Simulation summary

MS-PBEl run on triclinic Fe4Ni5Rh4 in #2, neutral Rh vacancy, 26-atom supercell, referenced to the pure elements (remark: doubtful: it includes the strain energy of another functional's geometry) finished: formation enthalpy = 1.7 eV
HSE12 run on trigonal Cd2MgSSe2 in #156, Se-site Bi (next to 3 Cd and 3 Mg), site fraction 1/18 (remark: doubtful) finished: computed largest Eg near the Fermi energy = 0.318 eV, computed energy separation between the highest filled and lowest empty states = 0.318 eV, net spin magnetization integrated over the cell = 1 μ_B
HSE06 run on tetragonal Pt4Ta3 in #139, (110) surface, 4.7-Å-thick slab (remark: doubtful: it includes the strain energy of another functional's geometry) finished: surface energy = 2.0 J/m2
LDA run on orthorhombic CsHgLiSe2 in #67, Hg-site Cu, site fraction 1/6 finished: net spin magnetization integrated over the cell = 0.999 μ_B, maximum local spin moment = 0.222 μ_B
OFR2 run on cubic In3Te4 in #215, In-site Bi, site fraction 1/12 finished: mean density of states in a window of roughly ±0.4 eV centred on EF = 0.342 states/eV per atom
HSE06 run on tetragonal Ni4Pt in #87, neutral interstitial H, 30-site supercell, μ_Ni at the Ni-rich limit (remark: doubtful: it includes the strain energy of another functional's geometry) finished: formation enthalpy = -0.3 eV
PBEsol run on monoclinic As2In5N2P in #8, As-site S, site fraction 1/6 finished: mean density of states in a window of roughly ±0.4 eV centred on EF = 0.127 states/eV per atom
HSE06+D3 run on rhombohedral BrHHfS in #160, nanosheet, 1L nanosheet finished: cleavage energy Ecl = 0.3 J/m2
r2SCAN run on tetragonal Co2CuHf3 in #123 finished: E_f = -0.2 eV per atom
r2SCAN+D4 run on trigonal Cd2OS in #156, neutral Cd vacancy (next to 1 O), periodic cell with 36 atoms (remark: doubtful) finished: net spin magnetization integrated over the cell = 0.500 μ_B, maximum local spin moment = 0.123 μ_B
LDA run on hexagonal Ir3Rh in #194, (0001) surface, 11.0-Å-thick slab (remark: doubtful: it includes the strain energy of another functional's geometry) finished: surface energy = 3.2 J/m2
r2SCAN run on trigonal C2N3Nb5Ta5 in #156, C-site Ge (site 1 of 2), 16.7% Ge substitution finished: a-axis lattice constant = 3.144 Å, c lattice constant = 24.51 Å, mean distance between the dopant and its 6 nearest neighbours = 2.405 Å, volumetric strain based on volume per atom = 2.187 %
LDA run on La3In2Ga in P-3m1, (10-10) surface, 14.1 Å film (remark: doubtful: it includes the strain energy of another functional's geometry) finished: surface energy = 1.0 J/m2
PBEsol run on rhombohedral Mg2S4TeZn3 in #160 (remark: without LO-TO splitting) finished: highest optical phonon frequency at Γ = 392 cm-1
HSE06 run on dreyerite (BiO4V), vanadium-site Ti, site fraction 1/6 (remark: doubtful: it includes the strain energy of another functional's geometry) finished: ΔE_sub = 1.3 eV
PBEsol run on tetragonal B2CCaPt2 in #139, neutral interstitial Pt, periodic cell with 30 atoms finished: mean density of states in a window of roughly ±0.4 eV centred on EF = 0.192 states/eV per atom
r2SCAN+D3(BJ)-ATM run on tetragonal As2Ga4NSb in #121 finished: CBM effective mass = 0.06 m₀
BLYP run on tetragonal Co2Pd in #139 finished: mean density of states in a window of roughly ±0.4 eV centred on EF = 0.975 states/eV per atom, spin polarisation in the vicinity of the Fermi level = -65.27 %, maximum local spin moment = 1.808 μ_B
PET-OMat-S (machine-learned potential) run on orthorhombic AsGa2InN2 in #44, neutral Ga vacancy (next to 4 N), 30-atom supercell, referenced to the pure elements finished: formation enthalpy = 2.0 eV
HLE17 run on tetragonal Al5CuIr4 in #123, (101) surface, 8.8-Å-thick slab finished: mean density of states in a window of roughly ±0.2 eV centred on EF = 0.460 states/eV per atom
PET-MAD-S 1.6 (machine-learned potential) run on Ag5Cu2 in I4/mmm, neutral Ag interstitial, 35-atom cell, Ag-rich finished: formation enthalpy = 2.3 eV
OFR2 run on Zr5BN4 in I4/m, neutral N vacancy, 30-atom cell finished: mean density of states in a window of roughly ±0.4 eV centred on EF = 0.293 states/eV per atom
TPSS run on orthorhombic GeS2 in #43, (010) surface, 15.0-Å-thick slab (remark: doubtful: it includes the strain energy of another functional's geometry) finished: surface energy = 0.2 J/m2
r2SCAN run on tetragonal O5Ti4 in #87, Ti-site In, site fraction 1/16 finished: a-axis lattice constant = 6.686 Å, c lattice constant = 4.134 Å, mean distance between the dopant and its 6 nearest neighbours = 2.130 Å, volumetric strain based on volume per atom = 2.531 %